Computed values

formula  symmetry  theory  result
P2 Rh2 Sr1  I4/mmm  DFT (r2SCAN)  highest vibration at Γ, without the longitudinal shift 376 cm⁻¹; lowest optical vibration 93 cm⁻¹; frequency of Sr in step with its own copies 94 cm⁻¹
Ba2 O6 Sb1 Ta1  Fm-3m  r²SCAN+rVV10  magnetic moment 0.0 μB per atom
NaIrS2  P-3m1  r²SCAN+rVV10  magnetic moment 0.0 μB per atom
O7 Pb3 Ti2  Imm2  r²SCAN+rVV10  volume 14 Å³ per atom